Computed values

RhMgSb (F-43m), (110) surface, 10.9 Å thick film by r²SCAN+SOC → DOS near EF (about ±0.2 eV) 0.662 states/eV per atom
MgRuSi4 (Fmmm) by DFT-LDA → DOS near EF (about ±0.4 eV) 0.172 states/eV per atom
ZnRh3Nb2 (P4/mmm) by r²SCAN → DOS near EF (about ±0.4 eV) 0.752 states/eV per atom
NbK3O8 (I-42m), Ba incorporated on the K sublattice (Ba_K) (8-fold site), 1 in every 12 substituted by GGA-PBEsol (remark: doubtful) → substitution energy E_sub -0.49 eV
VLi2GeO5 (P4/nmm), Mg incorporated on the Li sublattice (Mg_Li), 12.5% Mg substitution by AM05+U → cell spin magnetic moment 5 μ_B, highest spin moment of any atom 1.443 μ_B
HgP2 (Cm) by PET-OMat-S (machine-learned potential) → mean atomic volume 24.9 A^3/atom
ScRhCuSi2 (I-4m2), (100) surface, 5.7 Å film by GGA-PBEsol → work function 4.44 eV
Sn4TiS5Se5, neutral missing Se atom (v_Se) (site 1 of 5) in a sheet, 30-site supercell, all Δμ = 0 relative to the elemental phases by DFT-LDA (remark: doubtful: it includes the strain energy of another functional's geometry) → ΔEf 1.19 eV
GaB2P3 (Cm), neutral missing P atom (v_P) (site 1 of 6), cell size N_atoms = 24 by HSE (remark: doubtful: the cell, or its vacuum, may be too small for this result) → calculated widest band gap in the vicinity of the Fermi level 0.632 eV, calculated energy of the lowest unoccupied state relative to the highest occupied state 0.632 eV
RbIrTe2 (R-3m), Ru substituting for Ir, 1 in 7 by revPBE0 (remark: doubtful) → calculated widest band gap in the vicinity of the Fermi level 1.525 eV, calculated energy of the lowest unoccupied state relative to the highest occupied state 1.525 eV
Sn2BaO3 (Pnna), neutral interstitial Sn (Sn_i), cell size N_atoms = 24 by r²SCAN → largest atomic shift in the host crystal 1.444 angstrom
Ni2B (I4/mcm), Ta incorporated on the Ni sublattice (Ta_Ni), 1 in every 16 substituted by r²SCAN+rVV10 → substitution energy E_sub 0.17 eV